Simulation summary

crystal & case & functional & remark & result \\
\hline
SiCl-covered Si-terminated CoSi$_2$(111) & slab cell with a surface area of 1.12 nm² & optB88-vdW//rev-vdW-DF2 & not checked against measurements; lies above a mixture of thinner and denser layers in rev-vdW-DF2 & integral formation energy per adsorbate at 3.6 nm⁻² coverage, vs. SiH$_4$(g), HCl(g) and H$_2$(g) -1.47 eV; integral formation energy per adsorbate at 9.0 nm⁻² coverage, vs. SiH$_4$(g), HCl(g) and H$_2$(g) -1.23 eV \\
an adlayer of NH on Mo(111) & 1.2 nm² cell & rev-vdW-DF2 & - & average formation energy per adsorbate at a coverage of 0.8 nm⁻², relative to gas-phase NH$_3$ and H$_2$ -0.94 eV; average formation energy per adsorbate at a coverage of 3.3 nm⁻², relative to gas-phase NH$_3$ and H$_2$ -1.05 eV; average formation energy per adsorbate at a coverage of 5.8 nm⁻², relative to gas-phase NH$_3$ and H$_2$ -0.94 eV; average formation energy per adsorbate at a coverage of 7.5 nm⁻², relative to gas-phase NH$_3$ and H$_2$ -0.88 eV \\
P adlayer on the Rh(211) surface & slab cell with a surface area of 1.07 nm² & RPBE//rev-vdW-DF2 & - & average formation energy per adsorbate at a coverage of 0.9 nm⁻², relative to gas-phase PH$_3$ and H$_2$ -2.42 eV; average formation energy per adsorbate at a coverage of 3.7 nm⁻², relative to gas-phase PH$_3$ and H$_2$ -2.28 eV; average formation energy per adsorbate at a coverage of 5.6 nm⁻², relative to gas-phase PH$_3$ and H$_2$ -2.10 eV; average formation energy per adsorbate at a coverage of 7.5 nm⁻², relative to gas-phase PH$_3$ and H$_2$ -1.85 eV; average formation energy per adsorbate at a coverage of 9.4 nm⁻², relative to gas-phase PH$_3$ and H$_2$ -1.57 eV; average formation energy per adsorbate at a coverage of 11.2 nm⁻², relative to gas-phase PH$_3$ and H$_2$ -1.32 eV \\
surface-bound NH$_2$ layer on (010)-oriented ScSi with scandium–silicon termination (unit cell with c < a < b) & slab cell with a surface area of 1.16 nm² & rev-vdW-DF2 & not checked against measurements; the surface itself rearranges & average formation energy per adsorbate at a coverage of 8.6 nm⁻², relative to gas-phase NH$_3$ and H$_2$ -0.99 eV; average formation energy per adsorbate at a coverage of 10.3 nm⁻², relative to gas-phase NH$_3$ and H$_2$ -0.86 eV \\
an adlayer of atomic C on Al/Ru-terminated RuAl(110) & 1.01 nm² cell & optB88-vdW//rev-vdW-DF2 & not checked against measurements & average formation energy per adsorbate at a coverage of 1.0 nm⁻², relative to gas-phase CH$_4$ and H$_2$ 1.30 eV; average formation energy per adsorbate at a coverage of 3.9 nm⁻², relative to gas-phase CH$_4$ and H$_2$ 1.24 eV; average formation energy per adsorbate at a coverage of 4.9 nm⁻², relative to gas-phase CH$_4$ and H$_2$ 1.51 eV; average formation energy per adsorbate at a coverage of 5.9 nm⁻², relative to gas-phase CH$_4$ and H$_2$ 1.71 eV; average formation energy per adsorbate at a coverage of 7.9 nm⁻², relative to gas-phase CH$_4$ and H$_2$ 1.94 eV; average formation energy per adsorbate at a coverage of 8.9 nm⁻², relative to gas-phase CH$_4$ and H$_2$ 2.10 eV \\
overlayer of Ti atoms on C49-TiSi$_2$(021) (Si termination, a < c < b) & slab cell with a surface area of 1.36 nm² & rev-vdW-DF2 & not checked against measurements; the surface itself rearranges & adsorbate formation energy averaged over the layer, 5.2 nm⁻², taking Ti(s) as the zero of energy for Ti -0.19 eV \\
atomic H adlayer on Al/Sc-terminated Al$_3$Sc(111) & slab cell with a surface area of 1.16 nm² & r2SCAN+rVV10//rev-vdW-DF2 & not checked against measurements; the surface itself rearranges; at best metastable in rev-vdW-DF2 & adlayer formation energy per adsorbate at 20.7/nm², with gas-phase H$_2$ as the reference state -0.11 eV \\
adlayer of dmap on Ni/Si-terminated NiSi(010) (axes b < a < c) & 1.16 nm² cell, dmap: 1-dimethylamino-2-propoxide & optB88-vdW//rev-vdW-DF2 & not checked against measurements & ΔE$_f$ per adsorbate at θ = 0.9 nm⁻² (ref. CH$_4$(g), H$_2$O(g), NH$_3$(g), H$_2$(g)) 2.19 eV; ΔE$_f$ per adsorbate at θ = 1.7 nm⁻² (ref. CH$_4$(g), H$_2$O(g), NH$_3$(g), H$_2$(g)) 2.33 eV; ΔE$_f$ per adsorbate at θ = 2.6 nm⁻² (ref. CH$_4$(g), H$_2$O(g), NH$_3$(g), H$_2$(g)) 2.52 eV; ΔE$_f$ per adsorbate at θ = 3.5 nm⁻² (ref. CH$_4$(g), H$_2$O(g), NH$_3$(g), H$_2$(g)) 2.79 eV; ΔE$_f$ per adsorbate at θ = 4.3 nm⁻² (ref. CH$_4$(g), H$_2$O(g), NH$_3$(g), H$_2$(g)) 3.21 eV \\
adlayer of dmpd on Ru(0001) & 1.02 nm² cell, dmpd: 2,4-dimethylpentadienyl & r2SCAN+rVV10//rev-vdW-DF2 & not checked against measurements & average formation energy per adsorbate at a coverage of 1.0 nm⁻², relative to gas-phase CH$_4$ and H$_2$ 4.30 eV; average formation energy per adsorbate at a coverage of 2.0 nm⁻², relative to gas-phase CH$_4$ and H$_2$ 4.79 eV; average formation energy per adsorbate at a coverage of 2.9 nm⁻², relative to gas-phase CH$_4$ and H$_2$ 5.62 eV; average formation energy per adsorbate at a coverage of 3.9 nm⁻², relative to gas-phase CH$_4$ and H$_2$ 6.25 eV \\
adsorbed layer of Br atoms on Si-terminated tetragonal MoSi$_2$(112) & slab cell with a surface area of 1.24 nm² & optB88-vdW//rev-vdW-DF2 & not checked against measurements; the surface itself rearranges & adlayer formation energy per adsorbate at 6.5/nm², with gas-phase Br$_2$ as the reference state -1.74 eV; adlayer formation energy per adsorbate at 8.1/nm², with gas-phase Br$_2$ as the reference state -1.58 eV; adlayer formation energy per adsorbate at 9.7/nm², with gas-phase Br$_2$ as the reference state -1.37 eV \\
CoAl(110) slab with Al/Co termination and a CHC adsorbate layer & slab cell with a surface area of 0.91 nm² & RPBE//rev-vdW-DF2 & not checked against measurements; at best metastable in rev-vdW-DF2 & average formation energy per adsorbate at a coverage of 9.9 nm⁻², relative to gas-phase CH$_4$ and H$_2$ 4.22 eV \\
O adlayer on the Ir(211) surface & slab cell with a surface area of 1.09 nm² & r2SCAN+rVV10//rev-vdW-DF2 & - & adlayer formation energy per adsorbate at 14.6/nm², with gas-phase O$_2$ as the reference state -1.58 eV; adlayer formation energy per adsorbate at 16.4/nm², with gas-phase O$_2$ as the reference state -1.49 eV \\
(CH$_3$)$_3$CN-covered Si-terminated Mo$_5$Si$_3$(110) & slab cell with a surface area of 1.68 nm² & optB88-vdW//rev-vdW-DF2 & not checked against measurements; the surface itself rearranges; a forced packing, past saturation & integral formation energy per adsorbate at 4.8 nm⁻² coverage, vs. CH$_4$(g), NH$_3$(g) and H$_2$(g) 2.54 eV \\
adlayer of NbCp on Si-terminated NbSi2(10-12) & slab cell with a surface area of 1.53 nm² & RPBE//rev-vdW-DF2 & not checked against measurements; the surface itself rearranges & ΔE$_f$ per adsorbate at 2.0 nm^-2 vs. Nb(s), CH$_4$(g), H$_2$(g), mean 4.74 eV; ΔE$_f$ per adsorbate at 2.6 nm^-2 vs. Nb(s), CH$_4$(g), H$_2$(g), mean 4.98 eV; ΔE$_f$ per adsorbate at 4.6 nm^-2 vs. Nb(s), CH$_4$(g), H$_2$(g), mean 6.38 eV \\
an adlayer of Cp on Al/Rh-terminated RhAl(110) & 1.77 nm² cell & r2SCAN+rVV10//rev-vdW-DF2 & not checked against measurements & average formation energy per adsorbate at a coverage of 4.0 nm⁻², relative to gas-phase CH$_4$ and H$_2$ 5.85 eV \\
acac adlayer/NiAl(110) (Al/Ni termination) & 1.64 nm² cell, acac: acetylacetonate & rev-vdW-DF2 & not checked against measurements & integral formation energy per adsorbate at 0.6 nm⁻² coverage, vs. CH$_4$(g), H$_2$O(g) and H$_2$(g) 4.01 eV; integral formation energy per adsorbate at 1.2 nm⁻² coverage, vs. CH$_4$(g), H$_2$O(g) and H$_2$(g) 3.98 eV; integral formation energy per adsorbate at 1.8 nm⁻² coverage, vs. CH$_4$(g), H$_2$O(g) and H$_2$(g) 3.96 eV; integral formation energy per adsorbate at 2.4 nm⁻² coverage, vs. CH$_4$(g), H$_2$O(g) and H$_2$(g) 3.96 eV; integral formation energy per adsorbate at 3.0 nm⁻² coverage, vs. CH$_4$(g), H$_2$O(g) and H$_2$(g) 4.06 eV; integral formation energy per adsorbate at 3.7 nm⁻² coverage, vs. CH$_4$(g), H$_2$O(g) and H$_2$(g) 4.36 eV \\